First-principles data

[r²SCAN shifted to the HSE06 gap] monoclinic Sr2LaPuO6 [P21/c]: refractive index (589 nm, nearly ⊥ ab plane) = 2.00, index of refraction for b-polarized light (589 nm) = 2.02, refractive index at 589 nm for light polarized at 8° to a = 2.02
[r²SCAN] ScCo2B2C [I4/mmm]: orbital-resolved DOS at E_F for Sc 3d (eV⁻¹ per Sc atom) = 0.13, orbital-resolved DOS at E_F for Co 3d (eV⁻¹ per Co atom) = 0.85, orbital-resolved DOS at E_F for B 2p (eV⁻¹ per B atom) = 0.047, orbital-resolved DOS at E_F for C 2p (eV⁻¹ per C atom) = 0.064